Calculated properties

Cu5Mg3(010) (space group Amm2), 6.0-Å-thick slab by DFT (LDA) (remark: doubtful: it includes the strain energy of another functional's geometry) => specific surface energy 1.73 J/m^2
molybdenum mononitride(10-10) (space group P6_3/mmc), 12.4-Å-thick slab by DFT (r2SCAN) => specific surface energy 2.22 J/m^2
ZnHg2Te3(100) (space group Imm2), 9.1-Å-thick slab by revPBE+D3(BJ) (remark: doubtful: it includes the strain energy of another functional's geometry) => specific surface energy 0.38 J/m^2
Ti2CN(11-20) (space group R-3m), 7.6-Å-thick slab by DFT (PBE) => specific surface energy 3.09 J/m^2